DFT results

According to PBEsol on HSE06 geometries, a vacant silicon site next to a substitutional oxygen impurity at the carbon site in 4H-SiC (4H polytype, charge +1, spin 3/2, on the hexagonal site of C and the quasi-cubic site of Si, about Cs symmetry, nucleus: Si with 4 C at 1.85 to 1.89 Å, 1.85 Å from the atom with the most spin, mean of 4 alike) (remark: a state with opposed spins is lower; not HSE06's ground state) has a Voronoi spin population of the atom of 0.017 electrons.
According to r²SCAN+rVV10, the etch step (*O)3Si(CH3) + H2O(g) → (*O)2Si(CH3)(OH) + *OH (H2O breaking the Si-O back bond) on α-cristobalite SiO2(101) slab terminated by 4.9 single Si–OH groups per nm² of surface (1.63 nm² surface cell) (remark: this method missed its lab check on barriers) has an E_a (from the adsorbed state) of 1.99 eV, a ΔE‡ measured from the separated reactants of 1.37 eV and a reverse activation barrier of 1.48 eV.
According to transition-state theory on ωB97M(2)//PBE0-D3(BJ) with Lindemann falloff, the gas-phase reaction AlH2Cl → AlH + HCl (remark: the same calculation in ωB97M-V missed its lab check on main-group rates) has a log10(k/s⁻¹) at 300 °C and 100 Pa N2 of -16.3.
At the optB88-vdW//rev-vdW-DF2 level, atomic H adsorbed on Ir(111) precovered with 2.5 (MeCp) per nm² (1.61 nm² cell) (remark: the same calculation in rev-vdW-DF2 missed its lab check on clean surfaces; the clean surface's cell may differ in width) shows an E_ads − E_ads(clean surface), positive if weaker of 0.08 eV.
According to LAK on r²SCAN geometries, an O atom (bonded to 2 In and 1 Zn at 1.91 to 2.07 Å) in amorphous 3:1:2 indium-gallium-zinc oxide (defect-free, melt-quenched sample 1) (remark: such values missed their lab check; a learned potential made the glass) has a ¹⁷O QCC (C_Q) of 4.06 MHz.
According to PBE0-D3(BJ)//ωB97X-D3(BJ), gaseous SiMe3(acac) (name: (acetylacetonato)trimethylsilane) (remark: not checked against measurements) has an IE_v of 8.60 eV, an adiabatic ionization energy (cation is a weakly bound complex of fragments) of 7.10 eV, an EA_ad of 0.33 eV and a negative-ion vertical detachment energy of 0.97 eV.
At the B3LYP-D4/C-PCM level, the second transition state in the aqueous oxidation of the Si-H bond of Si(SiH3)2(OH)-H (a cluster model of silicon) by H2O2 (3 further explicit waters, etchant at 1 mol/L, multistep oxidation; at this point: H-O forms, Si-H breaks, O-O breaks and 2 H transfers) shows a Si–H_LG distance (LG: leaving group) of 1.605 Å and a magnitude of the imaginary vibrational frequency of 661 cm^-1.
At the r²SCAN ΔSCF on r²SCAN+rVV10 geometries level, a Cl atom (in Cl3Hf; bonded to Hf; one of 3 alike) of the adsorbed product of the step Si-H* + HfCl4 → Si-HfCl3* + HCl on hydrogen-passivated Si(110) surface with one H per outermost Si atom (surface coverage 0.80 nm⁻²) (remark: not checked against measurements; the product may have lower forms) shows a Cl 2p3/2 CLS vs. Hf-bonded Cl in gas-phase HfCl4 of -1.74 eV, a Cl 2p3/2 CLS in the initial-state approximation, relative to Cl bonded to Hf in isolated HfCl4 molecules of -0.20 eV and a Cl 2p3/2 final-state shift (screening part only) vs. Hf-bonded Cl in HfCl4(g) of -1.54 eV.
According to r²SCAN+rVV10, MoCl5 adsorbed on a full inhibitor layer of bis(dimethylamino)dimethylsilane (bound by SiMe2(NMe2)2 → SiC6H17N2* + ½ H2; 1.2 per nm²) on bare platinum(111) (1.67 nm² supercell) has a closest Cl···Pt contact, Cl of the molecule to Pt of the surface of 2.41 Å, a closest Mo···Pt contact, Mo of the molecule to Pt of the surface of 2.53 Å, a Δz of the precursor's Mo from the undisturbed layer's top heavy atom, positive above it of -2.6 Å and a net molecular charge in the adsorbed state (Bader partitioning) of -0.76 e.
According to optB88-vdW//rev-vdW-DF2, the reaction Rh(CF3C(O)CC(CF3)O)* → Rh* + CF3C(O)CC(CF3)O* on Rh(111) (remark: this method puts whole depositions too far uphill) has a ΔE_r (each adsorbed species calculated separately) of 0.30 eV.
According to r2SCAN, wurtzite-type AlN with boron substituted on 4.17% and lanthanum on 4.17% of the cation sites (zero pressure, one Al44B2La2N48 SQS) (remark: not checked against measurements) has a unit-cell edge length a of 3.122 Å and a unit-cell parameter c of 5.007 Å.
At the r2SCAN level, an H atom (neighbours Zn at 1.74 Å (which has 4 O), Zn at 1.76 Å (4 O); nearest O at 2.41 and 2.43 Å) with the most spin in its sphere at interstitial H (charge 0; as H on metal; nearest metals Zn at 1.7 Å, Zn at 1.8 Å, Zn at 2.5 Å, Zn at 2.8 Å and Zn at 2.8 Å) in amorphous In-Zn oxide (In:Zn = 1:3) (remark: a learned potential made the glass; the structure isn't a minimum in HSE06; this form is never the stable one in HSE06) shows a ¹H isotropic hyperfine parameter a of 680 MHz, a ¹H A-tensor principal value (smallest by absolute value) of 678 MHz, a ¹H hyperfine interaction along the principal axis of second-strongest coupling of 680 MHz and a ¹H hyperfine interaction along the principal axis of strongest coupling of 682 MHz.
According to scalar-relativistic r²SCAN, an isolated system of one neutral beryllium atom and one neutral zinc atom (lowest-energy state found, separate α and β spatial orbitals) has a ⟨S²⟩(R = 2.4 Å) of 0.06.
At the ωB97X-D3(BJ) level, the gas-phase reaction CH3CH2OH + Si(O)(OSiH3)3 → CH2CH2OH + Si(OH)(OSiH3)3 (second reactant: a molecular model of a non-bridging oxygen, which is an Si-O radical; surface modeled: silica) shows a C–H bond distance (reacting bond, first reactant) of 1.10 Å, a first-reactant Mayer bond order for the C–H bond that undergoes reaction of 0.97 and a first-reactant Hirshfeld net charge on the reacting C of -0.12 e.
According to r2SCAN, an In atom (bonded to 6 O; 3.95 Å from the defect) at an O vacancy holding one H (charge -1; as H on metal; the missing O was bonded to 2 Ga and 1 Zn; nearest metals Zn at 1.6 Å, Ga at 1.8 Å, Ga at 1.9 Å, Zn at 3.2 Å and In at 3.3 Å) in non-crystalline InGaZnO4 (remark: such values missed their lab check, which had only other elements; a learned potential made the glass; it may ionize in a larger cell; metals trap two of the electrons, and in HSE06 such forms are almost never as stable as charge +1) has a quadrupole coupling constant C_Q of ¹¹⁵In of -215 MHz and a η (EFG) of 0.46.
According to optB88-vdW//r²SCAN+rVV10, the reaction O-H* + Hf(OtBu)4 → O-Hf(OtBu)3* + tBuOH (Hf(OtBu)4 = tetrakis(tert-butoxo)hafnium) on amorphous Al2O3 with 7.2 OH per nm² (2.22 nm² cell) (remark: r2SCAN+rVV10 missed its lab check on barriers; an approximate top, which may be no true saddle; includes a surface proton's move; one patch of a glass that a learned potential made; other bonds change too; the slab has a lower form) has an activation barrier relative to the adsorbed state of 0.22 eV.